Calculated properties

| Compound | Case | Theory | Remark | Result |
|---|---|---|---|---|
| amorphous Hf2Si2O5N2 | reaction Si-O + H2O → Si-OH + H-O of one molecule with one Si-O bond, at one 1.59 Å bond picked as typical, with the attacked Si bonded to 4 O, and the leaving O to 1 Si and 1 Hf at an angle of 129° to the bond | rev-vdW-DF2 on r2SCAN+rVV10 geometries | not checked against measurements; a learned potential made the glass; other bonds change too; the search is unsure in glasses with a metal | pre-reaction complex (PRC) formation energy from the free gas molecule and the empty glass host 0.67 eV |
| aqueous cleavage of the Al-O bond of [Al(OH)3-OSi(OH)3]⁻ (a cluster model of a silicate of Al) by H2O2 (keeping its O-O bond) | pathway with the entering group first bound to the metal, at 1 M etchant with 3 more explicit waters | r2SCAN-D4/SMD//B3LYP-D4 | this method missed its lab check; the change with temperature is unreliable; the metal has fewer neighbors than in many solids, so may react far more easily than its film; the metal may hold too few waters; ωB97M-V's barriers on metals are below measured ones; forms with a further bridge, which can be much lower, were left out | base-10 logarithm of the per-bond Eyring rate in s⁻¹ at 80 °C and an etchant concentration of 1 mol L⁻¹ 4.0 |